rock-salt MgO, defect pair of F at the O position and N at the O position (FO–NO), charge +1, spin 1/2, about C2 symmetry, nucleus: O with 6 Mg at 2.09 to 2.11 Å, 3.02 Å from the atom with the most spin, mean of 2 alike
functional: r2SCAN on HSE06 geometries
remark: in a test radical the isotropic part was over 25% off the all-electron value
isotropic ¹⁷O hyperfine constant A_iso: -0.84 MHz
A_dip(¹⁷O) (A∥ = A_iso + 2A_dip): -1.69 MHz

unsupported (001) nanosheet comprising 6 cationic layers of orthorhombic Pca21-HfO₂, polar c axis, 1×2 supercell, 1 F⁻ adsorbed on the positive surface and as many O replaced by F on the negative surface per 52 Å² cell
functional: HSE06 on r2SCAN+rVV10 geometries
remark: not checked against measurements
difference in vacuum energy level, positively poled face minus negatively poled face: 0.51 eV

NH₂ adsorbed on low-quartz SiO₂(101̄0) with 7.6 vicinal silanols per nm², coverage 0.76 × 10¹⁴ cm⁻², molecular state
functional: r2SCAN+rVV10
length of the shortest O-H···N H-bond, measured from the surface H atom to the acceptor: 1.66 Å
maximum adsorption-induced N–H bond length change: -0.005 Å

diamond cubic Si, defect pair of Pt on a lattice site and Na in an interstitial position (Pt(Si)–Naᵢ), charge 0, spin 1/2, about C1 symmetry, nucleus: Si with 4 Si at 2.35 to 2.50 Å and 1 Na at 2.74 Å, 3.89 Å from the atom with the most spin
functional: DD-PBE0 on HSE06 geometries
remark: the ground state is unsure
atomic spin population (Voronoi partitioning): 0.034 electrons

amorphous oxide of In and Ga in the atomic ratio 1:5, Ga atom (bonded to 5 O; 3.71 Å from the defect) at an O vacancy holding one H (charge +1; as H on metal; the missing O was bonded to 3 Ga; nearest metals Ga at 2.0 Å, Ga at 2.1 Å, Ga at 2.2 Å, In at 3.5 Å and In at 3.7 Å)
functional: HSE06 on r2SCAN geometries
remark: such values missed their lab check; a learned potential made the glass
NQCC C_Q for Ga-71: 13.7 MHz

tetragonal PbZr₀.₅Ti₀.₅O₃(001) thin film (space group P4mm) with chromium (001) top and bottom electrodes shorted together, 16 cation planes thick, ending in (Zr,Ti)O2 below and PbO above, ordered alloy, bcc Cr strained to fit the film, abrupt single-domain model
functional: LDA on r2SCAN+rVV10 geometries
remark: not checked against measurements; an energy is sensitive to spin
areal energy difference ΔE/A (polarised up minus polarised down): 0.45 J/m²

Sc at the Σ3 (112)[11̄0] twin (coherent, symmetric tilt) in bcc Mo, segregant areal density 1.37 nm^-2
functional: DFT (r2SCAN)
remark: this method missed its lab check; the solute's site lies off the boundary plane
ΔE_seg of the lowest-energy segregation site vs. the most stable bulk Mo site (negative = favourable): 0.00 eV

step Si₃H₈* → SiH₃SiH₂* + SiH₃* on the (100) surface of CoSi, Co/Si-terminated, precovered with 0.6 iPr-dad per nm², 1.56 nm² cell, iPr-dad: 1,4-diisopropyl-1,4-diazabutadiene
functional: harmonic transition-state theory on r2SCAN+rVV10//rev-vdW-DF2
remark: the same calculation in rev-vdW-DF2 missed its lab check on clean surfaces' barriers; the slab's lower magnetic state isn't used
log10 of the reactive sticking coefficient at 300 °C, neglecting site blocking by the layer: 0.0